Computed values

compound, case, theory, remark, result
the reaction MoO2(NH2)Br* → MoO2(NH)Br* + H* on Mo/N-terminated β-Mo2N(001), -, harmonic transition-state theory on RPBE//rev-vdW-DF2, -, log₁₀ of the forward rate constant kf (s⁻¹) at 200 °C -1.7; log₁₀ of the forward rate constant kf (s⁻¹) at 300 °C 1.0; log₁₀ of the forward rate constant kf (s⁻¹) at 400 °C 2.8
amorphous HfO2 on an amorphous Al2O3 substrate, O atom (bonded to 3 Hf at 1.97 to 2.17 Å; 2.1 Å from the defect's centre; 2.2 Å into the amorphous HfO2 from the interface) at an O vacancy (charge 0; 4.1 Å into the amorphous HfO2 from the interface) in a stack, HSE06 ΔSCF, atoms' shifts narrowly missed their lab check; one small model of the interface, O 1s BE shift vs. the same atom without the defect 0.09 eV
bare Au(111) substrate, "ordered monolayer of the phosphonic acid C8H19O3P (R-PO(OH)2 → RPO3H* + ½ H2, R = octyl), 3.43 molecules per nm², 1 per cell", optB88-vdW on rev-vdW-DF2 geometries, this kind of calculation missed its lab check; such changes were mostly too negative; noisy by about 0.05 eV; without the herringbone reconstruction, overlayer-induced change in work function ΔW -0.80 eV
"Si(100)-(2×1), with one NH2 and one H on each dimer, and every NH2 on the same side of the row", "band of the antisymmetric deformation of CH3 bonded to Si (6 modes per cell) at the reacting site after the step N-H* + SiMe3(NMe2) → N-SiMe3* + HNMe2, 1.2 nm² cell", r²SCAN+rVV10, the product may have lower forms, ν̃_harm of the band's lowest-wavenumber component 1430 cm-1; highest harmonic frequency in the band 1454 cm-1; harmonic wavenumber for polarization perpendicular to the surface 1447 cm-1; harmonic wavenumber ν̃ probed by an in-plane electric field 1440 cm-1
an isolated pair of neutral Al and Sr atoms, "lowest electronic state found, spin-unrestricted", scalar-relativistic r²SCAN, -, net unpaired electron count at an internuclear distance of 0.5 Å 1; net unpaired electron count at an internuclear distance of 0.6 Å 1; net unpaired electron count at an internuclear distance of 0.7 Å 1; net unpaired electron count at an internuclear distance of 0.8 Å 3; net unpaired electron count at an internuclear distance of 0.9 Å 3; net unpaired electron count at an internuclear distance of 1 Å 3
amorphous In-Ga-Zn oxide (In:Ga:Zn = 5:1:3), "O atom (bonded to 1 Ga and 2 Zn; 3.26 Å from the defect) at an O vacancy holding one H (charge +1; as H on metal; the missing O was bonded to 2 In and 2 Zn; nearest metals Zn at 1.7 Å, In at 2.5 Å, In at 2.7 Å, Zn at 2.8 Å and Ga at 3.1 Å)", HSE06 on r²SCAN geometries, such values missed their lab check; a learned potential made the glass; includes a lasting rearrangement of the glass, ¹⁷O NMR quadrupolar coupling parameter C_Q 4.94 MHz
PF adsorbed on Ru/Si-terminated CsCl-type RuSi(110), -, rev-vdW-DF2, -, q_ads (Bader) -0.51 e; adsorption-induced work function change at a coverage of one adsorbate per 0.97 nm² 0.14 eV; highest harmonic vibrational frequency of the adsorbate 782 cm-1
half-Heusler MgPtSb, -, hybrid DFT (HSE06), not checked against measurements, "product of bulk resistivity and electron mean free path, ρ₀λ, for constant mean free path 11.4 ×10⁻¹⁶ Ω m²"
Ni(CO)2(N2)⁻ formation through loss of neutral CO in DEA to gaseous Ni(CO)3(N2), -, ωB97M-V//ωB97X-D3(BJ), not checked against measurements; the double hybrid and the other functionals disagree, 0 K thermochemical threshold energy 0.38 eV
aqueous cleavage of the Si-Si bond of Si(SiH3)(CH3)(OH)-SiH3 (a cluster model of silicon with carbon) by HF2⁻, "3 further explicit waters, etchant at 1 mol/L, associative path", r²SCAN-D4/SMD//B3LYP-D4, this method missed its lab check; the change with temperature is unreliable, log10(k_Eyring/s⁻¹) per bond at 80 °C with 1 mol/L etchant 1.5
bare amorphous HfO2 substrate, "butanethiol adsorbed, 1.19 nm² cell", optB88-vdW//r²SCAN+rVV10, not checked against measurements; one patch of a glass that a learned potential made, "adsorption energy for molecular (undissociated) adsorption, negative if favourable -1.66 eV"
O-vacancy defect in amorphous InGaZnO4, "168-atom sample no. 2, Fermi level at the conduction band minimum, against ½O2", hybrid DFT (HSE06), a learned potential made the glass; not checked against measurements, "lowest defect formation energy over all sites, charge state +2 2.26 eV; lowest defect formation energy over all sites, charge state 0 2.74 eV"